Simulation summary

1. decomposition of adsorbed RhCl(PF3)2 to adsorbed RhCl(PF3) and adsorbed PF3 on Rh(211) with 11.2 preadsorbed H atoms per nm², slab area 1.78 × 10⁻¹⁴ cm² per cell: RPBE//rev-vdW-DF2 (remark: an earlier saddle may be higher; a reactant or product has no intact minimum) ETS relative to the gas-phase reactant -1.18 eV
2. CH3CH2I* → C2H5* + I* step on an Ru(0001) surface pre-dosed with 4.9 C2H5 per nm², slab area 1.02 × 10⁻¹⁴ cm² per cell: r2SCAN+rVV10//rev-vdW-DF2 (remark: the same calculation in rev-vdW-DF2 missed its lab check on clean surfaces' barriers; the layer has a lower arrangement that the search missed; the program warned about an electronic state; the search may have missed a lower arrangement of the layer; any barrier to entering the layer is left out) ETS relative to the gas-phase reactant -0.75 eV